{"compound": "ZrMn2O6", "space_group": "P-31m", "system": "at 7.5 GPa", "method": "r2SCAN", "remark": "not the ground state", "mean atomic volume [Å³/atom]": 10.0}
{"compound": "Ag2Pb2S3", "space_group": "C2/m", "method": "PBEsol", "mean atomic volume [Å³/atom]": 23.6}